Computed values

- GaN [P63mc, No. 186], (10-10) cleavage through a layer of interstitial H, hexagonal wurtzite, hydrogen sheet concentration 3.02 atoms per nm² or 1 for every 2 primitive 2D cells, uncharged cell, split between atomic planes spaced 1.84 Å, each surface exposing both Ga and N: r2SCAN largest atomic magnetic moment (rigidly separated, far apart) 0.18 μB
- gas-phase ligand exchange Ru(MeCp)2 + AlCl3 → Ru(MeCp)Cl + Al(MeCp)Cl2: PW6B95-D3(BJ)//ωB97X-D3(BJ) (remark: not checked against measurements) reaction enthalpy at 298 K 229.6 kJ/mol
- CH3CHCHC(ads) → CH2CHCHC(ads) + H(ads) on NiSi(010) (Ni/Si termination, b < a < c): r2SCAN+rVV10//rev-vdW-DF2 (remark: not checked against measurements) reaction energy (each species adsorbed separately) -0.09 eV
- gaseous CoF(OH), name: fluoro(hydroxo)cobalt: binary-encounter-Bethe (BEB) theory on G0W0 levels//ωB97X-D3(BJ) (remark: not checked against measurements) peak total electron-impact ionization cross section 6.78 Å², electron energy at the peak of the ionization cross section 114 eV
- Ru(0001), with a quarter layer of O in hcp hollows (2×2), Cl atom (bonded to Ta; one of 2 alike) of intact adsorbed TaCl5, coverage 0.99 per nm²: RPBE ΔSCF on r2SCAN+rVV10 geometries (remark: not checked against measurements) core-level Cl 2p3/2 binding-energy shift (relative to Cl bonded to Ta in gaseous TaCl5, a mean over 5 such atoms, after adding the adsorbate-free surface's work function) -2.87 eV
- elementary step *Zn(C2H5) + *PtF6 → *Zn(C2H5)F + *PtF5 on the Pt(111) surface: RPBE//rev-vdW-DF2 (remark: the path may rise further; a lower minimum lies just before the saddle; only an estimate, as no saddle converged; further bonds break past the saddle) activation barrier from the separately adsorbed reactants 0.46 eV
- amorphous oxide with a metal composition of In:Ga:Zn = 3:1:1, Zn atom (with a share of the trapped electrons; neighbours O at 1.97, 2.00 and 2.04 Å; nearest metal In at 2.56 Å; 4.96 Å from the defect) at interstitial H (charge -1; as a hydroxyl; nearest metals Zn at 2.6 Å, In at 2.9 Å, In at 2.9 Å, Ga at 3.0 Å and In at 3.1 Å): r2SCAN (remark: such values missed their lab check; a learned potential made the glass; it may ionize in a larger cell; metals trap two of the electrons, and in HSE06 such forms are almost never as stable as charge +1; the sign means little, as η is near 1) quadrupole coupling C_Q of ⁶⁷Zn -10.5 MHz, field-gradient asymmetry η 0.74
- CO adsorbed on Si-terminated IrSi(011) (axes b < a < c) precovered with 15.3 Si per nm², 1.57 nm² cell: optB88-vdW//rev-vdW-DF2 (remark: the same calculation in rev-vdW-DF2 missed its lab check on clean surfaces; the surface itself rearranges; the layer is metastable) adsorption energy (negative if bound) -1.13 eV, change in adsorption energy from the clean surface (positive if weaker) 0.31 eV
- amorphous oxide of Ga and Zn in the atomic ratio 2:1, O atom (neighbours Ga at 1.86 Å (which has 4 O), Ga at 1.89 Å (4 O), Ga at 1.95 Å (3 O); 3.18 Å from the defect) at an O vacancy (charge 0; the missing O was bonded to 2 Ga and 1 Zn; nearest metals Zn at 1.6 Å, Ga at 1.7 Å, Ga at 2.4 Å, Ga at 3.1 Å and Ga at 3.2 Å): r2SCAN with a full core hole (remark: such values missed their lab check; a learned potential made the glass) shift of the onset of the O K-edge absorption (relative to the same atom without the defect) -0.60 eV, shift of the centroid of the O K-edge absorption (relative to the same atom without the defect) 0.16 eV
- a-InGaZnO4 (cooling rate 3 K/ps), 96 O atoms, pristine structure from quench run 6: r2SCAN (remark: not checked against measurements; a learned potential made the glass) mean initial-state O 1s binding-energy shift (of the 4 bonded to 2 In and 2 Zn, relative to the mean of all) -0.09 eV, mean initial-state O 1s binding-energy shift (of the 5 bonded to 3 In and 1 Ga, relative to the mean of all) 0.12 eV, mean initial-state O 1s binding-energy shift (of the 3 bonded to 3 In and 1 Zn, relative to the mean of all) -0.34 eV, mean initial-state O 1s binding-energy shift (of the 8 bonded to 1 In and 2 Ga, relative to the mean of all) 0.22 eV, mean initial-state O 1s binding-energy shift (of the 14 bonded to 1 In, 1 Ga and 1 Zn, relative to the mean of all) -0.10 eV, mean initial-state O 1s binding-energy shift (of the 10 bonded to 1 In, 1 Ga and 2 Zn, relative to the mean of all) 0.04 eV
- LaAlO3 with an amorphous structure, reaction Al-O + H2O → Al-OH + H-O of one molecule with one Al-O bond, at a representative 1.78 Å Al–O bond, with the attacked Al coordinated by 4 O, and the leaving O by 2 Al and 1 La at 114° and 122° to that bond: transition-state theory on r2SCAN+rVV10 (remark: not checked against measurements; a learned potential made the glass; other bonds change too; includes the molecule's move from another atom, where it may react more easily; no tunnelling or back reaction) log10 of the prefactor in s⁻¹ (including the zero-point term, 25 °C) 14.5, log10 of the prefactor in s⁻¹ (including the zero-point term, 400 °C) 13.6, log10 of the prefactor in s⁻¹ (including the zero-point term, 900 °C) 13.3
- beta-Si3N4 [P63/m, No. 176], Si_N–C_N, charge -1, spin 1/2, on the N site with 3 Si at a mean 1.73 Å and the N site with 3 Si at a mean 1.73 Å, about C1 symmetry, nucleus: Si with 3 N at 1.74 to 1.79 Å and 1 C at 1.86 Å, 2.79 Å from the atom with the most spin: HSE06 (remark: this charge is never the stable one) net spin on the atom (in its Voronoi cell) 0.070 electrons, net s spin on the atom (in its PAW sphere) 0.002 electrons, net p spin on the atom (in its PAW sphere) 0.012 electrons, net d spin on the atom (in its PAW sphere) 0.013 electrons